Within PBEsol, the orthorhombic zirconium titanium nitride ZrTiN2 (010) surface (Pmmn) (slab thickness = 8.8 Å) is found to have an average DOS within approximately ±0.2 eV of the Fermi level of 0.423 states/eV per atom.

Within PBE, hexagonal Si2V is found to have a formation energy from the elements of -0.48 eV/atom. Experiment gives it a formation enthalpy of -30 kcal/mol (298 K).